Simulation summary

PBEsol predicts that theta-Al2O3 (under 2.5 GPa pressure) has a longest O bond length in the first coordination shell of 1.995 Å and a relative change in volume ΔV/V0 of -1.276 %.
PBEsol predicts that rock salt TaC has a cell length a of 4.444 Å, a mass density of 14.61 g/cm3 and an average nearest-neighbor distance ⟨dNN⟩ of 2.222 Å. In experiments on it, a = 4.456 Å (fcc, 298 K) and the density is 14.65 g/cm³ (cubic, single crystal, 298 K).
PBE predicts that Cr2Si [P-3m1] (-2.4% (11-20) biaxial strain, out-of-plane dimension fixed) (remark: doubtful) has a net spin moment of 0.52 μB/atom.
PBE predicts that NiPtCoFe [Pmmm] (under 1.5 GPa pressure) has an average DOS within approximately ±0.2 eV of the Fermi level of 0.673 states/eV per atom, a spin polarization near the Fermi level of -52.48 % and a largest on-site spin moment of 2.881 Bohr magnetons.
PET-OMAD-S (machine-learned potential) gives MoCSi [I4mm] a cell volume per atom of 11.6 Å³/atom.
r²SCAN gives Nb3Sn [Pm-3m] (-1% biaxial strain in the (111) plane) a calculated energy band gap of 0.00 eV. As measured, unstrained Nb3Sn (phase not stated) has a band gap of 0 eV (a metal, no gap).
PBEsol predicts that Mn4HgPb [P-6m2] (+1.2% biaxial strain in the (10-10) plane) has a cell volume per atom of 16.5 Å³/atom.
PBE+D3(BJ) predicts that SiTeO4 [Cmmm] (under 10 GPa pressure) has a cell volume per atom of 10.8 Å³/atom.
LDA gives TiBaO3 [Amm2] a calculated energy band gap of 2.00 eV. Experimentally, TiBaO3 (tetragonal, P4mm) has a band gap of 3.2 eV.
r²SCAN gives SrSe2 [I4/mmm] a mass density of 4.401 g/cm3, an average nearest-neighbor distance ⟨dNN⟩ of 2.685 Å, a cell length a of 4.190 Å, a c of 10.56 Å and a first-shell ⟨d⟩ at the Se site of 2.427 Å.
AM05 predicts that HfMoW2Si5 [Cm] has an average DOS within approximately ±0.2 eV of the Fermi level of 0.072 states/eV per atom.
GFN1-xTB (tight binding) predicts that GeSi3C4 [P3m1] (at the lattice parameters of PbSi3C4) has a lowest zone-centre optic mode frequency (negative when imaginary) of 132.2 cm-1.
PBE gives Ta2Mo3Co3 [Amm2] (at 2.5 GPa) a cell length a of 4.369 Å, a lattice constant b of 5.201 Å, a c of 10.13 Å, a mass density of 11.92 g/cm3, an average nearest-neighbor distance ⟨dNN⟩ of 2.575 Å and a d_min(Co–first shell) of 2.569 Å.
PBEsol predicts that Hf2N2S [P-3m1] has an average electron effective mass of 0.43 m0.
HSE06 predicts that rock salt KF (uniaxially strained by -1% along [001]) has a calculated Eg^dir of 8.296 eV. In the lab, unstrained KF (rocksalt, Fm-3m) shows a band gap of 10.7 eV.
r²SCAN gives GaInPSb [P3m1] (-2.4% isotropic strain within the (0001) plane) a calculated Eg^dir of 0.413 eV.